Computed values

## HgCd4S4Se (space group Cm)
DFT (LDA) results
calculated widest gap near the Fermi level: 0.257 eV
calculated gap between filled and empty levels: 0.257 eV

## Cd5STe4 (space group Cm), neutral Cd vacancy (V_Cd) (site 3 of 5), 30-atom cell
HISS results
calculated widest gap near the Fermi level: 1.356 eV
largest spin moment on one atom: 0.273 μB

## 2H-WSe2, Co on the W site (Co_W), 1 in 8
DD-RSH-CAM results
remark: doubtful
calculated widest gap near the Fermi level: 0.557 eV
measured: undoped WSe2 (2H, P63/mmc): band gap = 1.2 eV (bulk, indirect)

## InGa3Al4As8 (space group Cm), Ge substituting for As (site 5 of 8), 1 in 24
DFT-HSE06 results
remark: doubtful
calculated widest gap near the Fermi level: 1.332 eV